formula & symmetry & functional & V/N [Å^3/atom] \\
\hline
NaPF4 & R-3m & PET-MAD-S 1.6+D3(BJ) (machine-learned potential) & 11.8 \\